{"formula": "m-HfO₂", "case": "strontium–tantalum complex (Sr_{Hf}–Ta_{Hf}), charge 0, spin 1/2, about C1 symmetry, nucleus: Hf with 7 O at 1.97 to 2.41 Å, 2.09 Å from the atom with the most spin", "xc": "DD-PBE0 on HSE06 geometries", "remark": "the isotropic part lacks core polarization", "isotropic hyperfine coupling constant of ¹⁷⁷Hf [MHz]": -23.0, "dipolar ¹⁷⁷Hf hyperfine coupling constant T (A∥ = a_iso + 2T) [MHz]": -0.99}